DFT results

1. RuPd3Ge4 (space group Pm, no. 6): DFT-LDA electronic density of states near the Fermi level (within about 0.2 eV) 0.362 states/eV per atom
2. Hf3Te2Se (space group C2/m, no. 12): BEEF-vdW calculated electronic band gap 0.0 eV
3. CuB2GeO6 (space group R-3, no. 148), in the CdB2GeO6 lattice: DFT (PBEsol) electronic density of states near the Fermi level (within about 0.2 eV) 0.473 states/eV per atom, spin polarization around the Fermi energy -99.91 %, maximum local spin moment 0.639 μB
4. YAgSe2 (space group C2/m): DFT-LDA (remark: doubtful: it includes the strain energy of another functional's geometry) enthalpy of formation -1.2 eV atom⁻¹